[DFT (r2SCAN)] InGaZnO4 (space group P2/m, no. 10), Li_Zn–v_In center, with its cations ordered, on the In site with 6 O neighbours at a mean 2.19 Å, net spin 2 μB at charge 0 and 1 μB at charge -1 (remark: the same atoms are lower as another defect; such values missed their lab check): effective harmonic phonon energy of the q = 0 potential energy curve in the 0/-1 configuration coordinate diagram = 22 meV, reorganization energy in charge state -1, from the optimized geometry of charge state 0 = 0.59 eV, S (q = -1, from the q = 0 geometry) = 14, effective harmonic phonon energy of the q = -1 potential energy curve in the 0/-1 configuration coordinate diagram = 31 meV, luminescence band width at 0 K for capture of an electron by the defect with charge 0 = 0.42 eV